Calculated properties

Formula; System; Functional; Remark; Result
amorphous InGaZnO4; "O atom (bonded to 4 In; 3.59 Å from the defect) at an O vacancy (charge 0; the missing O was bonded to 1 In and 2 Zn; nearest metals Zn at 1.9 Å, In at 1.9 Å, Zn at 2.3 Å, Ga at 2.8 Å and Ga at 3.0 Å)"; LAK on r2SCAN geometries; "such values missed their lab check; a learned potential made the glass"; C_Q (e²qQ/h) of ¹⁷O 3.35 MHz
amorphous In2O3; "O atom (bonded to 4 In; 2.76 Å from the defect) at an O vacancy (charge 0; the missing O was bonded to 4 In; nearest metals In at 1.6 Å, In at 1.8 Å, In at 2.4 Å, In at 2.5 Å and In at 3.7 Å)"; DFT (r2SCAN); "such values missed their lab check; a learned potential made the glass"; "C_Q (e²qQ/h) of ¹⁷O 1.68 MHz; η (EFG) 0.27"
amorphous In-Ga-Zn oxide (In:Ga:Zn = 2:1:1); "O atom (bonded to 1 In, 1 Ga and 1 Zn; 2.75 Å from the defect) at interstitial H (charge +1; as a hydroxyl; nearest metals In at 2.6 Å, Ga at 2.6 Å, In at 2.7 Å, Ga at 2.8 Å and In at 2.8 Å)"; DFT (r2SCAN); "such values missed their lab check; a learned potential made the glass"; "C_Q (e²qQ/h) of ¹⁷O 5.24 MHz; η (EFG) 0.62"
amorphous mixed oxide of indium, gallium and zinc in the atomic proportions 3:1:2; O atom (bonded to 3 In and 1 Zn at 2.06 to 2.17 Å), defect-free, quenched sample 6; r2SCAN with semicore states; "such values missed their lab check; a learned potential made the glass"; C_Q (e²qQ/h) of ¹⁷O 1.23 MHz
amorphous mixed oxide of indium, gallium and zinc in the atomic proportions 3:1:1; O atom (bonded to 3 In at 2.08 to 2.16 Å), defect-free, quenched sample 3; HSE06 on r2SCAN geometries; "such values missed their lab check; a learned potential made the glass"; C_Q (e²qQ/h) of ¹⁷O 5.58 MHz
amorphous mixed oxide of indium, gallium and zinc in the atomic proportions 1:1:4; "O atom (bonded to 1 In and 3 Zn; 3.71 Å from the defect) at interstitial H (charge +1; as a hydroxyl; nearest metals Zn at 2.3 Å, Zn at 2.5 Å, Zn at 2.5 Å, In at 2.6 Å and Ga at 2.7 Å)"; HSE06 on r2SCAN geometries; "such values missed their lab check; a learned potential made the glass"; C_Q (e²qQ/h) of ¹⁷O 3.15 MHz
Ga2O3 with an amorphous structure; O atom (bonded to 3 Ga at 1.83 to 2.01 Å), defect-free, quenched sample 2; HSE06 on r2SCAN geometries; "such values missed their lab check; a learned potential made the glass"; C_Q (e²qQ/h) of ¹⁷O 5.53 MHz
amorphous InZnO_x (In/Zn = 1/1); "O atom (bonded to 2 In and 1 Zn; 2.57 Å from the defect) at an O vacancy (charge +2; the missing O was bonded to 2 In and 1 Zn; nearest metals In at 2.1 Å, Zn at 2.2 Å, In at 2.3 Å, Zn at 2.9 Å and In at 2.9 Å)"; DFT (r2SCAN); "such values missed their lab check; a learned potential made the glass"; "C_Q (e²qQ/h) of ¹⁷O 5.71 MHz; η (EFG) 0.53"
amorphous mixed oxide of indium, gallium and zinc in the atomic proportions 1:3:2; "O atom (bonded to 2 Ga and 1 Zn; 3.03 Å from the defect) at interstitial H (charge -1; as a hydroxyl; nearest metals Ga at 2.4 Å, Zn at 2.5 Å, Zn at 2.5 Å, Zn at 2.7 Å and Ga at 2.7 Å)"; DFT (r2SCAN); "such values missed their lab check; a learned potential made the glass; metals trap two of the electrons, and in HSE06 such forms are almost never as stable as charge +1; includes a lasting rearrangement of the glass"; "C_Q (e²qQ/h) of ¹⁷O 5.01 MHz; η (EFG) 0.40"
amorphous InGaO_x (In/Ga = 2/1); "O atom (bonded to 3 In and 1 Ga; 3.51 Å from the defect) at an O vacancy holding one H (charge +1; as H on metal; the missing O was bonded to 2 In and 1 Ga; nearest metals In at 2.0 Å, In at 2.1 Å, Ga at 2.8 Å, In at 3.1 Å and Ga at 3.2 Å)"; HSE06 on r2SCAN geometries; "such values missed their lab check; a learned potential made the glass; includes a lasting rearrangement of the glass"; C_Q (e²qQ/h) of ¹⁷O -3.16 MHz
amorphous GaZnO_x (Ga/Zn = 5/1); "O atom (bonded to 2 Ga and 1 Zn; 2.83 Å from the defect) at an O vacancy holding one H (charge +1; as H on metal; the missing O was bonded to 2 Ga and 1 Zn; nearest metals Ga at 1.9 Å, Ga at 2.0 Å, Ga at 3.2 Å, Ga at 3.3 Å and Zn at 3.5 Å)"; LAK on r2SCAN geometries; "such values missed their lab check; a learned potential made the glass"; C_Q (e²qQ/h) of ¹⁷O 5.73 MHz
amorphous In-Ga-Zn oxide (In:Ga:Zn = 10:1:1); O atom (bonded to 2 In and 1 Ga at 1.82 to 2.28 Å), defect-free, quenched sample 1; DFT (r2SCAN); "such values missed their lab check; a learned potential made the glass"; "C_Q (e²qQ/h) of ¹⁷O -4.61 MHz; η (EFG) 0.86"
amorphous InZnO_x (In/Zn = 1/3); "O atom (bonded to 1 In and 3 Zn; 3.11 Å from the defect) at interstitial H (charge -1; as H on metal; nearest metals Zn at 1.6 Å, Zn at 1.7 Å, In at 2.7 Å, Zn at 2.7 Å and In at 2.8 Å)"; HSE06 on r2SCAN geometries; "such values missed their lab check; a learned potential made the glass; usually not the lowest form at this charge; the sign means little, as η is near 1"; C_Q (e²qQ/h) of ¹⁷O 3.07 MHz
amorphous GaZnO_x (Ga/Zn = 2/1); "O atom (bonded to 2 Ga and 1 Zn; 2.95 Å from the defect) at interstitial H (charge -1; as a hydroxyl; nearest metals Ga at 2.5 Å, Ga at 2.5 Å, Zn at 2.9 Å, Ga at 3.0 Å and Ga at 3.2 Å)"; HSE06 on r2SCAN geometries; "such values missed their lab check; a learned potential made the glass; metals trap two of the electrons, and in HSE06 such forms are almost never as stable as charge +1; includes a lasting rearrangement of the glass"; C_Q (e²qQ/h) of ¹⁷O 4.56 MHz
amorphous InGaO_x (In/Ga = 3/1); "O atom (bonded to 2 In and 1 Ga; 2.61 Å from the defect) at interstitial H (charge -1; as H on metal; nearest metals In at 1.8 Å, In at 1.9 Å, Ga at 3.1 Å, In at 3.2 Å and In at 3.4 Å)"; DFT (r2SCAN); "such values missed their lab check; a learned potential made the glass; usually not the lowest form at this charge; includes a lasting rearrangement of the glass"; "C_Q (e²qQ/h) of ¹⁷O 3.50 MHz; η (EFG) 0.70"
amorphous InGaO_x (In/Ga = 1/1); "O atom (bonded to 1 In and 2 Ga; 3.12 Å from the defect) at interstitial H (charge -1; as H on metal; nearest metals Ga at 1.5 Å, In at 1.9 Å, In at 3.1 Å, Ga at 3.2 Å and Ga at 3.2 Å)"; LAK on r2SCAN geometries; "such values missed their lab check; a learned potential made the glass; usually not the lowest form at this charge; the sign means little, as η is near 1"; C_Q (e²qQ/h) of ¹⁷O -4.25 MHz
amorphous In-Ga-Zn oxide (In:Ga:Zn = 1:3:6); "O atom (bonded to 4 Zn; 3.51 Å from the defect) at an O vacancy holding one H (charge +1; as H on metal; the missing O was bonded to 2 Ga and 2 Zn; nearest metals Ga at 1.8 Å, Ga at 2.3 Å, Zn at 2.3 Å, Zn at 2.5 Å and Zn at 3.2 Å)"; HSE06 on r2SCAN geometries; "such values missed their lab check; a learned potential made the glass"; C_Q (e²qQ/h) of ¹⁷O -2.06 MHz
amorphous InZnO_x (In/Zn = 2/1); O atom (bonded to 2 In and 2 Zn at 2.05 to 2.13 Å), defect-free, quenched sample 1; DFT (r2SCAN); "such values missed their lab check; a learned potential made the glass; the sign means little, as η is near 1"; "C_Q (e²qQ/h) of ¹⁷O 2.72 MHz; η (EFG) 0.90"
amorphous mixed oxide of indium, gallium and zinc in the atomic proportions 4:2:3; "O atom (bonded to 2 In, 1 Ga and 1 Zn; 3.04 Å from the defect) at an O vacancy holding one H (charge +1; as H on metal; the missing O was bonded to 3 In; nearest metals In at 2.0 Å, In at 2.5 Å, Zn at 2.8 Å, In at 2.9 Å and In at 3.3 Å)"; DFT (r2SCAN); "such values missed their lab check; a learned potential made the glass"; "C_Q (e²qQ/h) of ¹⁷O 2.79 MHz; η (EFG) 0.68"
amorphous InGaO_x (In/Ga = 1/2); O atom (bonded to 1 In and 2 Ga at 1.85 to 2.17 Å), defect-free, quenched sample 2; DFT (r2SCAN); "such values missed their lab check; a learned potential made the glass"; "C_Q (e²qQ/h) of ¹⁷O 5.07 MHz; η (EFG) 0.21"
amorphous In-Ga-Zn oxide (In:Ga:Zn = 5:1:6); "O atom (bonded to 3 In and 1 Zn; 3.94 Å from the defect) at an O vacancy (charge +2; the missing O was bonded to 4 In; nearest metals In at 1.8 Å, In at 2.2 Å, In at 2.2 Å, In at 2.8 Å and In at 3.6 Å)"; LAK on r2SCAN geometries; "such values missed their lab check; a learned potential made the glass; includes a lasting rearrangement of the glass; the sign means little, as η is near 1"; C_Q (e²qQ/h) of ¹⁷O -0.92 MHz
amorphous mixed oxide of indium, gallium and zinc in the atomic proportions 1:2:1; O atom (bonded to 1 In and 2 Ga at 1.83 to 2.22 Å), defect-free, quenched sample 4; LAK on r2SCAN geometries; "such values missed their lab check; a learned potential made the glass"; C_Q (e²qQ/h) of ¹⁷O 5.00 MHz
amorphous mixed oxide of indium, gallium and zinc in the atomic proportions 3:2:1; "O atom (bonded to 3 In and 1 Zn; 3.87 Å from the defect) at interstitial H (charge +1; as a hydroxyl; nearest metals In at 2.6 Å, Ga at 2.6 Å, In at 2.8 Å, In at 3.1 Å and In at 3.1 Å)"; HSE06 on r2SCAN geometries; "such values missed their lab check; a learned potential made the glass; includes a lasting rearrangement of the glass"; C_Q (e²qQ/h) of ¹⁷O 1.96 MHz
amorphous In-Ga-Zn oxide (In:Ga:Zn = 2:2:1); O atom (bonded to 3 In and 1 Zn at 2.15 to 2.23 Å), defect-free, quenched sample 7; r2SCAN with semicore states; "such values missed their lab check; a learned potential made the glass"; C_Q (e²qQ/h) of ¹⁷O 2.14 MHz